Calculated properties

In2GaAlO6 (Cm), +3% biaxial strain in the (001) plane by GGA-PBE => cell length a 13.12 angstrom, lattice parameter b 3.318 angstrom, length of lattice vector c 6.017 angstrom, crystallographic density D_x 5.518 g/cm^3, avg. NN distance r_NN 1.945 angstrom, shortest O–X distance (X in the first shell) 1.841 angstrom